Calculated properties

1. Mn5Al [#65], non-spin-polarized: r²SCAN formation energy 0.33 eV/atom
2. chalcopyrite BeGeAs2: HSE06 formation energy -0.25 eV/atom
3. ordered Ta0.2Nb0.8C [#71]: r²SCAN formation energy -0.65 eV/atom
4. Hf2CuGe4 [#63]: r²SCAN formation energy -0.45 eV/atom
5. LaCuSi [#194]: PBEsol formation energy -0.62 eV/atom
6. UBr3F [#12]: r²SCAN+rVV10 formation energy -2.18 eV/atom
7. CaBiMg28Cr2O32 [#12]: r²SCAN+U formation energy -2.79 eV/atom
8. CaZn15Ge16O48 [#146]: r²SCANh formation energy -1.82 eV/atom
9. Ba11Sr4PdO16 [I4/mmm]: PBEsol formation energy -2.43 eV/atom
10. Nd3FeGaSe7 [#173]: r²SCAN formation energy -1.59 eV/atom
11. ScRh3Sb [#107]: r²SCAN formation energy -0.52 eV/atom
12. In2MoO6 [P42/mnm]: HSE06 formation energy -1.67 eV/atom
13. Ba2Zn3Ge5 [P-4m2]: r²SCAN formation energy -0.37 eV/atom
14. Zr15GaSi16 [#5]: r²SCAN formation energy -0.86 eV/atom
15. Hg8Cd7ReTe8S8 [P1]: r²SCAN formation energy -0.29 eV/atom
16. Mg2Si2As3P [#5]: r²SCAN formation energy -0.45 eV/atom